Calculated properties

At the HSE06 level, C interstitial in a stack of monoclinic HfO2(010) between two TiN(001) electrodes with 7.5 more O per nm² (0.7 angstrom from the electrode's outer atomic plane at interface no. 1, 9.4×10¹³ per square centimetre) (remark: one site in one model) shows a number of Bader electrons that the electrode gains from the defect of 0.77 and a Bader charge of the C atom of 0.92 e.